[r2SCAN meta-GGA] orthorhombic Bi2SiO5 in #39: net magnetization = 0.00 μB per atom
[r2SCAN meta-GGA] orthorhombic Mg3CuO4 in #65: net magnetization = 0.00 μB per atom
[r2SCAN+rVV10] tetragonal PdTlPS4 in #132: net magnetization = 0.00 μB per atom
[r2SCAN meta-GGA] tetragonal AgBa2TlTe4 in #121: net magnetization = 0.00 μB per atom
[r2SCAN meta-GGA] orthorhombic GaPdMg in #62: net magnetization = 0.00 μB per atom
[r2SCAN meta-GGA] KHfF5 in P-1: net magnetization = 0.00 μB per atom
[r2SCAN meta-GGA] orthorhombic MgB2C2 in #60: net magnetization = 0.00 μB per atom
[r2SCAN+rVV10] hexagonal Pa5SiSb3 in #193 (remark: the magnetic order is undecided): net magnetization = 0.15 μB per atom
[r2SCAN meta-GGA] tetragonal Ir4K2BP3 in #99: net magnetization = 0.06 μB per atom
[r2SCAN+rVV10] rhombohedral TaNaN2 in #166: net magnetization = 0.00 μB per atom
[HSE06 hybrid DFT] Rb2AgInF6 in I4/m: net magnetization = 0.00 μB per atom
[vdW-DF3-opt2] cubic LiNaS in #198: net magnetization = 0.00 μB per atom
[r2SCAN+rVV10] rhombohedral CaLiCl3 in #167: net magnetization = 0.00 μB per atom
[r2SCAN+rVV10] NaAlBr4 in Cmcm: net magnetization = 0.00 μB per atom
[r2SCAN meta-GGA] hexagonal CdBaTe2 in #186: net magnetization = 0.00 μB per atom
[r2SCAN meta-GGA] orthorhombic MoRbAsO6 in #46: net magnetization = 0.00 μB per atom
[r2SCAN meta-GGA] monoclinic Ta4Cu5Li7O16 in #3: net magnetization = 0.00 μB per atom
[r2SCAN meta-GGA] hexagonal AlZr5Sb3 in #193: net magnetization = 0.00 μB per atom
[r2SCAN+rVV10] tetragonal HgMgNa2P in #129: net magnetization = 0.00 μB per atom
[r2SCAN+rVV10] triclinic AgSb2Se3Cl in #2: net magnetization = 0.00 μB per atom
[r2SCAN meta-GGA] orthorhombic BeSiS in #62: net magnetization = 0.00 μB per atom
[r2SCAN meta-GGA] BaCu4S3 in Cmcm: net magnetization = 0.00 μB per atom
[r2SCAN meta-GGA] tetragonal Cu4SrBaAs4 in #99: net magnetization = 0.00 μB per atom
[GGA-PBE] Zr2RuH in I4/mcm: net magnetization = 0.00 μB per atom
[r2SCAN meta-GGA] orthorhombic SnPb3Ca in #65: net magnetization = 0.00 μB per atom
[GGA-PBE] NdCuOTe in P4/nmm (remark: 4f moments left out): net magnetization = 0.00 μB per atom
[r2SCAN+U] CoInO3 in R3c: net magnetization = 0.00 μB per atom
[r2SCAN meta-GGA] orthorhombic AlSm2Ge2 in #71 (remark: 4f moments left out): net magnetization = 0.00 μB per atom
[r2SCAN+rVV10] hexagonal Cd2BaLi3P3 in #194: net magnetization = 0.00 μB per atom
[r2SCAN+rVV10] CuBr2 in C2/m: net magnetization = 0.00 μB per atom
[r2SCAN+D4] tetragonal CI4 in #121: net magnetization = 0.00 μB per atom
[r2SCAN meta-GGA] rhombohedral Tl2SrP2 in #166: net magnetization = 0.00 μB per atom